Calculations on the reaction Sn* + F* + HBr(g) → SnBr* + HF(g) at a top Sn atom (originally bonded to 5 O and 1 F) on fluorinated (110) face of rutile-phase SnO2 carrying 9.3 fluorine atoms per square nanometer (A = 1.29 nm² per surface cell) with r²SCAN+rVV10 (remark: not checked against measurements; sensitive to the slab's thickness) yield a ligand-uptake reaction energy of -0.37 eV.